Simulation summary

According to r2SCAN+rVV10, rubidium hexafluorohafnate (Rb2HfF6) in P-3m1, trigonal has a G of 18 GPa and a modulus of elasticity in tension of 45 GPa. At the r2SCAN+rVV10 level, Sr2TaN3 in C2/c, monoclinic shows a G of 42 GPa and a modulus of elasticity in tension of 108 GPa.